At the DFT-PBEsol level, Y4SbS3 (space group I4/mmm, tetragonal) (remark: doubtful: the average over energy may be far from the value at the Fermi level itself, and can even change the other way) shows a density of states within about 0.2 eV of the Fermi level of 0.429 states/eV per atom.

According to DFT-HSE06, La2Ag3AuSi4 (space group C222) (at 4.5 GPa) has a volume of 18.9 Å³/atom.

At the BEEF-vdW level, Ti3FeIrGa3 (space group P-6, hexagonal) shows a density of states within about 0.4 eV of the Fermi level of 0.593 states/eV per atom and an energy of mixing from Ti3Ir2Ga3 and Ti3Fe2Ga3 in the P-62m structure of -11.85 meV/atom.

According to MS-B86bl, Ti3MoCu2 (space group P4/mmm, tetragonal) has a density of states within about 0.4 eV of the Fermi level of 1.083 states/eV per atom.

According to PET-OMat-S (machine-learned potential), Ba2CuAu (space group R3m) has a bulk modulus of 10 GPa.

According to DFT-HSE06, HfTaF6 (space group Fm-3m, cubic) (remark: doubtful: a missing or small moment may come from starting with too little spin, or none) has a density of states within about 0.2 eV of the Fermi level of 0.939 states/eV per atom.

At the DFT-r2SCAN level, zinc metasilicate ilmenite (under 5 GPa) shows a change in volume of -2.209 %.

At the evGW@r2SCAN level, RbAgSe (space group P63/mmc, hexagonal) (same cell size and shape as RbAgS) shows a computed band gap of 1.10 eV.